Calculated properties

Sc2Rh4ZnGa (No. 123), neutral Rh_Ga defect, cell size N_atoms = 32 / r²SCAN+SOC / average DOS within approximately ±0.4 eV of the Fermi level: 0.486 states/eV per atom
HfMo2N3 (P6322), neutral Hf-on-Mo antisite (site 2 of 2), 36-atom cell / r2SCAN / average DOS within approximately ±0.4 eV of the Fermi level: 0.358 states/eV per atom
Rb2WClBr5 (I4mm) / optB88-vdW / average DOS within approximately ±0.4 eV of the Fermi level: 0.817 states/eV per atom
ZrAuGa (No. 62) / r²SCAN+D3(BJ)-ATM / average DOS within approximately ±0.4 eV of the Fermi level: 0.345 states/eV per atom
Cu3In (No. 139) / SOGGA / average DOS within approximately ±0.4 eV of the Fermi level: 0.283 states/eV per atom
MgNi3B (No. 221) / HSE06 (remark: doubtful: the average over energy may be far from the value at the Fermi level itself, and can even change the other way) / average DOS within approximately ±0.4 eV of the Fermi level: 0.453 states/eV per atom
Cs2RuCl2Br4 (I4/mmm), neutral Ru vacancy, 36-atom cell / PBEsol / average DOS within approximately ±0.4 eV of the Fermi level: 0.514 states/eV per atom / electron spin polarization in an energy window around EF: -61.97 % / net spin magnetization integrated over the cell: 6 μB / maximum local spin moment: 1.311 μB
BaCu3S3 (No. 148), I_S defect, 1 out of 12 / r²SCAN+SOC (remark: doubtful: the average over energy may be far from the value at the Fermi level itself, and can even change the other way) / average DOS within approximately ±0.4 eV of the Fermi level: 0.511 states/eV per atom
A15 triniobium aluminide (No. 223), Y_Nb defect, 1 out of 24 / HSE06 / average DOS within approximately ±0.4 eV of the Fermi level: 0.824 states/eV per atom
MnAu5Cu (P4/mmm), neutral C interstitial, 28-atom cell / vdW-DF-cx / average DOS within approximately ±0.4 eV of the Fermi level: 0.372 states/eV per atom / electron spin polarization in an energy window around EF: -18.70 % / net spin magnetization integrated over the cell: 16.52 μB / maximum local spin moment: 4.101 μB
NbRu3Al2 (P4/mmm) / HSE06 / average DOS within approximately ±0.4 eV of the Fermi level: 0.264 states/eV per atom
InAlBSb3 (No. 44) / r²SCAN+SOC / average DOS within approximately ±0.4 eV of the Fermi level: 0.080 states/eV per atom
gamma titanium aluminide, Mg_Al defect, dopant: Mg, 25% / r2SCAN / average DOS within approximately ±0.4 eV of the Fermi level: 0.895 states/eV per atom
ScPd5S (No. 123), neutral Sc_i defect, cell size N_atoms = 28 / HSE12 / average DOS within approximately ±0.4 eV of the Fermi level: 0.218 states/eV per atom
InBi (P4/nmm) / HSE06 / average DOS within approximately ±0.4 eV of the Fermi level: 0.268 states/eV per atom
Ba2Cd2Sb3 (C2/m), neutral Ba vacancy (10-fold site), 28-atom cell / PBEsol (remark: doubtful: it relaxed to a cell whose proportions differ from the given one's by over 8%) / average DOS within approximately ±0.4 eV of the Fermi level: 0.387 states/eV per atom
ZrIrPt2 (No. 123) / BEEF-vdW / average DOS within approximately ±0.4 eV of the Fermi level: 0.553 states/eV per atom
NbTi2Mo2S10 (No. 8) / HSE12s / average DOS within approximately ±0.4 eV of the Fermi level: 0.309 states/eV per atom
Ta2WTiC4 (Cmmm) / PBEsol / average DOS within approximately ±0.4 eV of the Fermi level: 0.330 states/eV per atom
HfNi2Si2 (No. 139) / LDA / average DOS within approximately ±0.4 eV of the Fermi level: 0.539 states/eV per atom
Ag2CuSiS4 (No. 82), In_Si defect, 1 out of 4 / r²SCAN+SOC / average DOS within approximately ±0.4 eV of the Fermi level: 0.592 states/eV per atom
TaRuSi (No. 11), neutral Va_Ta defect (next to 7 Ru and 5 Si), cell size N_atoms = 36 / r2SCAN / average DOS within approximately ±0.4 eV of the Fermi level: 0.599 states/eV per atom
TiAl3-type Pd3In (No. 139), Bi_Pd defect (site 2 of 2), 1 out of 24 / HSE12s / average DOS within approximately ±0.4 eV of the Fermi level: 0.280 states/eV per atom
manganese disulfide (No. 6) / rVV10 / average DOS within approximately ±0.4 eV of the Fermi level: 0.290 states/eV per atom / maximum local spin moment: 2.442 μB; vs lab value: MnS2 (pyrite, Pa-3): ordered moment 5 μB (for Mn)